Q: What does r2SCAN meta-GGA give for La4NiPd3 in Pmm2?
A: The number of electrons in occupied 5d states per La atom is 2.1, the mean energy of the filled lanthanum 5d states measured from the Fermi level is -2.09 eV, the number of electrons in occupied 4f states per La atom is 0.2, the mean energy of the filled lanthanum 4f states measured from the Fermi level is -2.05 eV, the number of electrons in occupied 3d states per Ni atom is 8.9 and the mean energy of the filled nickel 3d states measured from the Fermi level is -1.68 eV.

Task: estimate the r2SCAN+rVV10 result for AgAu3S2 in R-3m.
Answer: number of electrons in occupied 4d states per Ag atom 9.8, occupied Ag 4d band center relative to the valence band maximum -3.38 eV, number of electrons in occupied 5d states per Au atom 9.6, occupied Au 5d band center relative to the valence band maximum -3.10 eV, number of electrons in occupied 3p states per S atom 4.7 and occupied S 3p band center relative to the valence band maximum -3.85 eV

Task: estimate the r2SCAN+rVV10 result for C12H8MnN2O4 in C2/c.
Answer: number of electrons in occupied 2p states per C atom 2.4, occupied C 2p band center relative to the valence band maximum -5.93 eV, number of electrons in occupied 2p states per O atom 4.7 and occupied O 2p band center relative to the valence band maximum -4.38 eV

Task: estimate the r2SCAN meta-GGA result for Pd4Cu5Au2 in C2/m.
Answer: number of electrons in occupied 4d states per Pd atom 9.5, mean energy of the filled palladium 4d states measured from the Fermi level -2.60 eV, number of electrons in occupied 3d states per Cu atom 9.8, mean energy of the filled copper 3d states measured from the Fermi level -2.33 eV, number of electrons in occupied 5d states per Au atom 9.7 and mean energy of the filled gold 5d states measured from the Fermi level -4.73 eV

Q: What does r2SCAN meta-GGA give for Li2AcRhH8 in P-3m1?
A: The number of electrons in occupied 1s states per H atom is 1.2 and the occupied H 1s band center relative to the valence band maximum is -2.34 eV.

Q: What does r2SCAN meta-GGA give for La2CoAuC in P4/mmm?
A: The number of electrons in occupied 5d states per La atom is 2.1, the mean energy of the filled lanthanum 5d states measured from the Fermi level is -2.48 eV, the number of electrons in occupied 4f states per La atom is 0.2, the mean energy of the filled lanthanum 4f states measured from the Fermi level is -2.15 eV, the number of electrons in occupied 3d states per Co atom is 7.7 and the mean energy of the filled cobalt 3d states measured from the Fermi level is -2.22 eV.

Task: estimate the r2SCAN meta-GGA result for Sc11Pd4In9 in Cmmm.
Answer: number of electrons in occupied 3d states per Sc atom 1.8, mean energy of the filled scandium 3d states measured from the Fermi level -1.88 eV, number of electrons in occupied 4d states per Pd atom 9.2, mean energy of the filled palladium 4d states measured from the Fermi level -3.87 eV, number of electrons in occupied 5s states per In atom 1.2 and mean energy of the filled indium 5s states measured from the Fermi level -6.01 eV

Q: What does r2SCAN meta-GGA give for ScAgGa in C2/m?
A: The number of electrons in occupied 4p states per Ga atom is 2.8 and the mean energy of the filled gallium 4p states measured from the Fermi level is -2.69 eV.

Task: estimate the r2SCAN+U result for Ce2SiO4Te in Pbcm.
Answer: number of electrons in occupied 5d states per Ce atom 1.3, occupied Ce 5d band center relative to the valence band maximum -4.33 eV, number of electrons in occupied 4f states per Ce atom 1.2, occupied Ce 4f band center relative to the valence band maximum -0.40 eV, number of electrons in occupied 3p states per Si atom 0.9 and occupied Si 3p band center relative to the valence band maximum -6.45 eV

Task: estimate the r2SCAN meta-GGA result for V6Mo5Ge in Immm.
Answer: number of electrons in occupied 3d states per V atom 3.9, mean energy of the filled vanadium 3d states measured from the Fermi level -1.81 eV, number of electrons in occupied 4d states per Mo atom 5.4, mean energy of the filled molybdenum 4d states measured from the Fermi level -2.31 eV, number of electrons in occupied 4s states per Ge atom 1.4 and mean energy of the filled germanium 4s states measured from the Fermi level -9.77 eV

Q: What does r2SCAN meta-GGA give for Li2PdTeO6 in Pnn2?
A: The number of electrons in occupied 2p states per O atom is 5.0 and the occupied O 2p band center relative to the valence band maximum is -2.93 eV.

Task: estimate the r2SCAN+U result for AuNp(PO4)2 in P-1.
Answer: number of electrons in occupied 5d states per Au atom 9.5, occupied Au 5d band center relative to the valence band maximum -0.98 eV, number of electrons in occupied 6d states per Np atom 1.5, occupied Np 6d band center relative to the valence band maximum -5.32 eV, number of electrons in occupied 5f states per Np atom 3.5 and occupied Np 5f band center relative to the valence band maximum -2.46 eV

Task: estimate the r2SCAN+rVV10 result for C18H9BBrF2N3 in P-1.
Answer: number of electrons in occupied 2p states per C atom 2.6, occupied C 2p band center relative to the valence band maximum -5.40 eV, number of electrons in occupied 1s states per H atom 0.6, occupied H 1s band center relative to the valence band maximum -6.33 eV, number of electrons in occupied 2p states per B atom 1.0 and occupied B 2p band center relative to the valence band maximum -7.38 eV

Task: estimate the r2SCAN+U result for CaPuV2O8 in I-4m2.
Answer: number of electrons in occupied 6d states per Pu atom 1.3, occupied Pu 6d band center relative to the valence band maximum -3.07 eV, number of electrons in occupied 5f states per Pu atom 4.6, occupied Pu 5f band center relative to the valence band maximum -1.23 eV, number of electrons in occupied 3d states per V atom 2.9 and occupied V 3d band center relative to the valence band maximum -3.10 eV

Q: What does r2SCAN meta-GGA give for GdY2PtAu2In3 in Amm2?
A: The number of electrons in occupied 5d states per Pt atom is 9.0, the mean energy of the filled platinum 5d states measured from the Fermi level is -3.43 eV, the number of electrons in occupied 5d states per Au atom is 9.5, the mean energy of the filled gold 5d states measured from the Fermi level is -5.16 eV, the number of electrons in occupied 5s states per In atom is 1.2 and the mean energy of the filled indium 5s states measured from the Fermi level is -5.93 eV.

Q: What does r2SCAN+U+rVV10 give for CsCoMnCl6 in C2?
A: The number of electrons in occupied 5p states per Cs atom is 6.0, the occupied Cs 5p band center relative to the valence band maximum is -6.68 eV, the number of electrons in occupied 3d states per Co atom is 7.2, the occupied Co 3d band center relative to the valence band maximum is -3.02 eV, the number of electrons in occupied 3d states per Mn atom is 5.0 and the occupied Mn 3d band center relative to the valence band maximum is -3.73 eV.

Q: What does r2SCAN meta-GGA give for RaPa(PO4)2 in C2/c?
A: The number of electrons in occupied 2p states per O atom is 4.9 and the occupied O 2p band center relative to the valence band maximum is -5.79 eV.

Task: estimate the r2SCAN+rVV10 result for C8H20AlNO in P-1.
Answer: number of electrons in occupied 2p states per N atom 3.2, occupied N 2p band center relative to the valence band maximum -4.06 eV, number of electrons in occupied 1s states per H atom 0.7, occupied H 1s band center relative to the valence band maximum -4.90 eV, number of electrons in occupied 3p states per Al atom 1.0 and occupied Al 3p band center relative to the valence band maximum -4.14 eV

Q: What does r2SCAN meta-GGA give for Ba2Mg3AlSn4 in P-4m2?
A: The number of electrons in occupied 5p states per Sn atom is 3.8 and the mean energy of the filled tin 5p states measured from the Fermi level is -2.36 eV.

Q: What does r2SCAN meta-GGA give for Y3Al2Ge2 in Immm?
A: The number of electrons in occupied 4p states per Ge atom is 3.1 and the mean energy of the filled germanium 4p states measured from the Fermi level is -2.68 eV.

Task: estimate the r2SCAN+rVV10 result for CuIn2PSe2 in I-4m2.
Answer: number of electrons in occupied 3d states per Cu atom 9.8, occupied Cu 3d band center relative to the valence band maximum -1.70 eV, number of electrons in occupied 5s states per In atom 1.0, occupied In 5s band center relative to the valence band maximum -6.69 eV, number of electrons in occupied 5p states per In atom 1.6 and number of electrons in occupied 3p states per P atom 3.9

Task: estimate the r2SCAN+rVV10 result for Pr(HPO3)(H2PO2)·2H2O in P2_12_12_1.
Answer: number of electrons in occupied 5d states per Pr atom 1.1, occupied Pr 5d band center relative to the valence band maximum -3.13 eV, number of electrons in occupied 1s states per H atom 0.7, occupied H 1s band center relative to the valence band maximum -4.76 eV, number of electrons in occupied 3p states per P atom 1.7 and occupied P 3p band center relative to the valence band maximum -4.89 eV

Task: estimate the r2SCAN+rVV10 result for Ca3Y3MgSe8 in R-3m.
Answer: number of electrons in occupied 4d states per Y atom 1.9, number of electrons in occupied 4p states per Se atom 5.0 and mean energy of the filled selenium 4p states measured from the Fermi level -4.06 eV

Task: estimate the r2SCAN+rVV10 result for In4HfTe4 in R-3.
Answer: number of electrons in occupied 5p states per Te atom 4.3 and occupied Te 5p band center relative to the valence band maximum -2.73 eV

Task: estimate the r2SCAN meta-GGA result for Ba2SrSi6O12N2 in P-3.
Answer: number of electrons in occupied 2p states per N atom 4.7 and occupied N 2p band center relative to the valence band maximum -3.17 eV

Q: What does r2SCAN meta-GGA give for Ta4GaC2S in P-6m2?
A: The number of electrons in occupied 5d states per Ta atom is 3.9, the mean energy of the filled tantalum 5d states measured from the Fermi level is -4.14 eV, the number of electrons in occupied 4s states per Ga atom is 1.2, the mean energy of the filled gallium 4s states measured from the Fermi level is -6.86 eV, the number of electrons in occupied 4p states per Ga atom is 2.2 and the mean energy of the filled gallium 4p states measured from the Fermi level is -3.34 eV.

Q: What does r2SCAN meta-GGA give for SrPd6Ga4 in P-6m2?
A: The number of electrons in occupied 4d states per Pd atom is 9.3, the mean energy of the filled palladium 4d states measured from the Fermi level is -3.32 eV, the number of electrons in occupied 4s states per Ga atom is 1.2, the mean energy of the filled gallium 4s states measured from the Fermi level is -6.72 eV, the number of electrons in occupied 4p states per Ga atom is 2.1 and the mean energy of the filled gallium 4p states measured from the Fermi level is -3.48 eV.

Q: What does r2SCAN meta-GGA give for LaNi2Zn3 in P6/mmm?
A: The number of electrons in occupied 3d states per Zn atom is 10 and the mean energy of the filled zinc 3d states measured from the Fermi level is -7.42 eV.

Q: What does r2SCAN meta-GGA give for Ti10CuSn7 in P-31m?
A: The number of electrons in occupied 5p states per Sn atom is 3.1 and the mean energy of the filled tin 5p states measured from the Fermi level is -2.94 eV.

Q: What does r2SCAN meta-GGA give for Sr2CaAlO4F in Fmmm?
A: The number of electrons in occupied 3p states per Al atom is 0.7, the occupied Al 3p band center relative to the valence band maximum is -2.66 eV, the number of electrons in occupied 2p states per O atom is 5.3, the occupied O 2p band center relative to the valence band maximum is -1.67 eV, the number of electrons in occupied 2p states per F atom is 5.8 and the occupied F 2p band center relative to the valence band maximum is -4.58 eV.

Q: What does r2SCAN meta-GGA give for Sc6Co2Sb in Immm?
A: The number of electrons in occupied 3d states per Sc atom is 1.9, the mean energy of the filled scandium 3d states measured from the Fermi level is -1.62 eV, the number of electrons in occupied 3d states per Co atom is 8.0, the mean energy of the filled cobalt 3d states measured from the Fermi level is -1.91 eV, the number of electrons in occupied 5s states per Sb atom is 1.6 and the mean energy of the filled antimony 5s states measured from the Fermi level is -10.45 eV.

Task: estimate the r2SCAN meta-GGA result for Ca2Cu4AlGe3 in P-4m2.
Answer: number of electrons in occupied 4p states per Ge atom 3.6 and mean energy of the filled germanium 4p states measured from the Fermi level -2.94 eV